Calculated properties

According to HISS, substitutional gold (Au_In) in body-centered tetragonal indium metal (sublattice concentration 1/32) has a density of states within about 0.4 eV of the Fermi level of 0.373 states/eV per atom.

According to r2SCAN, the neutral sulfur vacancy (V_S) (site 1 of 5) in a sheet of Ta2Mo3S10 (supercell size: 30 atoms) has a height between the outermost atoms of 3.259 Å, a mean outward shift of the defect site's first shell of neighbours of 0.172 Å and a largest shift of a host atom of 0.377 Å.